First-principles data

| Formula | Space group | System | Functional | Remark | Result |
|---|---|---|---|---|---|
| pristine m-HfO$_{2}$(001) | - | ordered monolayer of the thiol C11H24S (R-SH → RS* + H*, R = undecyl, H* on a surface anion), coverage 3.79 molecules nm⁻², 1 per surface cell | rev-vdW-DF2 | this kind of calculation missed its lab check | d$_{SAM}$ (top uncoated-surface atom to top adsorbate atom, excl. H) 10.2 Å |
| gas-phase dissociative ionization e⁻ + WF5(OiPr) → WF5⁺ + OiPr + 2 e⁻ | - | - | ωB97M-V//ωB97X-D3(BJ) | not checked against measurements | thermochemical threshold E$_{th}$(0 K) 13.05 eV |
| amorphous InGaZnO4 (cooled at 3 K/ps) | - | O atom (bonded to 3 Ga; 3.00 Å from the defect) at an O vacancy holding one H (charge +1; as H on metal; the missing O was bonded to 2 In, 1 Ga and 1 Zn; nearest metals In at 2.1 Å, Zn at 2.2 Å, Ga at 2.2 Å, In at 2.8 Å and Ga at 3.3 Å) | LAK on r²SCAN geometries | such values missed their lab check; a learned potential made the glass; includes a lasting rearrangement of the glass | ¹⁷O quadrupolar coupling constant C_Q 3.31 MHz |
| gas-phase proton-transfer reaction GeCl$_{4}$ + CH$_{3}$OH → GeCl$_{3}$OCH$_{3}$ + HCl | - | - | r²SCAN-D4//ωB97X-D3(BJ) | - | Δ$_{r}$H(298 K) 14.5 kJ mol⁻¹ |
| Pd2Zn | Pnma | r2SCAN structure, axes b < a < c | PBEsol | - | v$_{F}$ (Fermi-surface average) 6.67 ×10⁵ m/s |
| polar Pca2₁ orthorhombic Hf$_{0.5}$Zr$_{0.5}$O$_{2}$ | - | (011)-oriented film, ε = +2% (biaxial), one Hf$_{16}$Zr$_{16}$O$_{64}$ special quasirandom structure, monodomain, x1 along the long cell axis, x3 along P referenced to fluorite | r²SCAN+rVV10 | not checked against measurements | stiffness coefficient C11 289 GPa; stiffness coefficient C22 368 GPa; stiffness coefficient C33 368 GPa; stiffness coefficient C23 112 GPa; stiffness coefficient C13 72 GPa; stiffness coefficient C12 103 GPa |
| β-Si$_{3}$N$_{4}$ (0001) slab with 6.0 surface NH$_{2}$ and 6.0 surface NH per square nanometer | - | etch step (*N)2(*NH)SiF + H2(g) → (*N)2SiHF···*NH2 (H2 adding across the Si-N back bond (to *NH)), 1.50 nm² supercell | r²SCAN+rVV10 | - | length of the newly formed Si-H bond in the product 1.51 Å; length of the newly formed N-H bond in the product 1.04 Å |
| polar orthorhombic (Pca21) Hf0.5Zr0.5O2 with Ga on 6.25% of the cation sites and F on 3.12% of the anion sites | - | stress-free, one quasi-random Hf15Zr15Ga2O62F2 cell, single domain, axis 1 the long one and 3 along the polarization as counted from fluorite | PBEsol | not checked against measurements | stiffness coefficient C44 76 GPa; stiffness coefficient C55 72 GPa; stiffness coefficient C66 111 GPa |
| short-circuited SrRuO$_{3}$/PbTiO$_{3}$/SrRuO$_{3}$ (001) capacitor with a tetragonal P4mm film and RuO$_{2}$-terminated electrodes | - | 17 cation planes thick, ending in PbO, cubic perovskite SrRuO3 strained to fit the film, abrupt single-domain model, with Ba in place of all the outermost cations at its top interface, polarized toward the top interface | PBEsol on r²SCAN+rVV10 geometries | the same calculation in HSE06 missed its lab check; carriers spilled into the film in r2SCAN+rVV10, so barriers and fields reflect a pinned band edge, not the interface | electron injection barrier at the electrode from which the polarization points away 0.86 eV; E$_{C}$ − E$_{F}$ at the interface that the polarisation points towards -0.29 eV; p-type SBH (polarization away from the interface) 0.73 eV; E$_{F}$ − E$_{V}$ at the interface that the polarisation points towards 1.88 eV |
| bare Cu(111) slab | - | reaction MoO2Br2 → MoO2Br* + Br*, surface cell area 0.88 nm² | r²SCAN+rVV10 | not checked against measurements | ΔE, separated reactants → adsorbed products -2.15 eV |
| a-Al$_{2}$O$_{3}$ (7.2 OH/nm²) after the reaction O-H* + Ru(tmm)(CO)$_{3}$ → O-Ru(CO)$_{3}$(tmm·H)* | - | reaction Ru(CO)3(tmm·H)* + H2 → Ru(CO)2(tmm·H)(H2)* + CO, 1.11 nm² periodic slab, gas held at 10 Pa | transition-state theory on optB88-vdW//r²SCAN+rVV10 | not checked against measurements; a higher saddle may lie on the way; a lower path may exist; one patch of a glass that a learned potential made; the ligand could probably leave far faster unaided; the precursor's own reaction is doubtful; the saddle covers only part of the step; the saddle may be that of another motion; the slab has a lower form; with estimated vibrations | Arrhenius activation energy referenced to the adsorbed state at 250 °C 1.38 eV; log10[k(250 °C)/s⁻¹] for the adsorbed precursor state reacting 1.1; base-10 logarithm of the reverse rate coefficient in s⁻¹ at 250 °C 11.0; base-10 logarithm of the reactive sticking coefficient, 250 °C -11.7 |
| gas-phase reaction TiCl3(NHtBu) → TiCl3 + NHtBu | - | - | a collision-limit estimate on PBE0-D3(BJ) | not checked against measurements | common logarithm of an upper bound on the high-pressure-limit rate constant in s⁻¹ at 200 °C -15.1; common logarithm of an upper bound on the high-pressure-limit rate constant in s⁻¹ at 300 °C -9.0; common logarithm of an upper bound on the high-pressure-limit rate constant in s⁻¹ at 400 °C -4.8 |
| CH$_{2}$C(OH)CHCO on Ni(111) | - | - | rev-vdW-DF2 | - | nearest surface Ni distance from adsorbate C 1.89 Å; nearest surface Ni distance from adsorbate O 1.96 Å; longest C–C bond in the adsorbed species 1.46 Å; d$_{max}$(C-O) within the adsorbate 1.37 Å |
| Ir(111) (clean surface) | - | C atom (in CO; bonded to O, and to Ir of the surface; one of 2 alike) of reacted Mo(CO)6 (split into C4MoO4 (on Ir) and 2 × CO (on Ir)), surface coverage 0.98 nm⁻² | PBEsol ΔSCF on r²SCAN+rVV10 geometries | not checked against measurements; other products may be lower | C 1s core-level shift (work function of the adsorbate-free surface added) with respect to C bound to O and Mo in gaseous molybdenum hexacarbonyl -1.63 eV |
| (2×2)-O/Ru(0001) (0.25 ML, hcp hollow) | - | N atom (in C6H18N3Sn; bonded to 2 C and Sn; N-C 1.45 Å, N-Sn 2.06 Å) of reacted Sn(NMe2)4 (split into C6H18N3Sn (on Ru) and C2H6N (on Ru)), surface coverage 0.99 nm⁻² | r²SCAN+rVV10 | other products may be lower | vertical distance above the highest heavy atom of the adsorbate-free surface 3.1 Å |
| SiCl$_{3}$CH$_{3}$ adspecies on the Si-terminated (011) surface of IrSi (cell axes b < a < c) | - | - | rev-vdW-DF2 | this method missed its lab check | adsorbate binding energy (negative = attractive) -0.48 eV; reaction energy of formation from gaseous CH$_{4}$, SiH$_{4}$, HCl and H$_{2}$ -2.86 eV |
| free pair of neutral argon and mercury atoms | - | lowest state found, impact parameter b = 0, vs. E$_{cm}$ | scalar-relativistic LDA | not checked against measurements | closest-approach distance at 1000 eV 0.623 Å; closest-approach distance at 3000 eV 0.4374 Å |
| wurtzite AlN co-doped with Ga (16.7% of cation sites) and Y (16.7% of cation sites) | - | 0 GPa, Al$_{32}$Ga$_{8}$Y$_{8}$N$_{48}$ quasirandom supercell, single configuration | r2SCAN | - | open-circuit longitudinal sound velocity along the c axis 8.75 km/s |
| amorphous In-Ga-Zn oxide (In:Ga:Zn = 1:3:6) | - | 11 non-hydroxyl O atoms (those within 4 Å of the defect) at interstitial H (charge -1; as a hydroxyl; nearest metals Zn at 2.4 Å, Zn at 2.4 Å, Zn at 2.6 Å, Zn at 2.7 Å and In at 2.7 Å) | r2SCAN | not checked against measurements; a learned potential made the glass; it may ionize in a larger cell; metals trap two of the electrons, and in HSE06 such forms are almost never as stable as charge +1; without the cell's charged background, about 0.2 eV higher per unit of positive charge | mean initial-state chemical shift in O 1s binding energy with respect to the same sites in the defect-free host -0.07 eV |
| In-Ga-Zn oxide (amorphous, 2:1:3 metal atomic ratio) | - | In atom (neighbours O at 2.10, 2.12, 2.17, 2.23, 2.26 and 2.35 Å; nearest metal In at 3.21 Å; 3.12 Å from the defect) at interstitial H (charge 0; as H on metal; nearest metals Zn at 1.8 Å, Zn at 1.9 Å, Zn at 2.6 Å, Ga at 2.6 Å and Zn at 3.0 Å) | r2SCAN | a learned potential made the glass; the structure isn't a minimum in HSE06; this method's Ga and In couplings were 30 to 70% too small in two measured radicals; the isotropic part lacks core polarization; this form is never the stable one in HSE06 | A$_{iso}$(¹¹⁵In) -25.7 MHz; principal ¹¹⁵In hyperfine coupling constant of least magnitude -24.8 MHz; ¹¹⁵In HFCC (intermediate-magnitude principal component) -25.7 MHz; principal value of A(¹¹⁵In) with the largest magnitude -26.6 MHz |
| the gas-phase dissociation ZrOBr2⁺ → ZrBr2⁺ + O | - | - | ωB97M-V//ωB97X-D3(BJ) | not checked against measurements | dissociation energy at 0 K 4.62 eV |
| transition state of the gas-phase reaction Si(CH3)2(N(CH3)2)2 + cyclo[OSiH2OSiH2] → Si(CH3)2(N(CH3)2)(OSiH2OSiH2N(CH3)2) | - | singlet path; second reactant: a molecular model of a siloxane ring of two Si; surface modeled: silica | ωB97X-D3(BJ) | - | r_Si–N (forming bond) 1.84 Å; Mayer bond order between the bond-forming Si and N atoms 0.80 |
| doubly H-occupied O vacancy in amorphous gallium zinc oxide (Ga/Zn = 1/1) | - | avg. over sites | HISS | a learned potential made the glass; not checked against measurements | (+2/0) charge transition level below the CBM 0.40 eV; (+2/0) charge transition level below the conduction band minimum, after any downhill hop in each charge state 0.49 eV |
| cleavage of the Al–N(CH3)2 bond in adsorbed Al(N(CH3)2)Cl2, yielding AlCl2* + N(CH3)2*, on Al/Rh-terminated RhAl(110) | - | - | RPBE//rev-vdW-DF2 | this method puts whole depositions too far uphill | ΔE$_{rxn}$ (species adsorbed separately) 0.38 eV |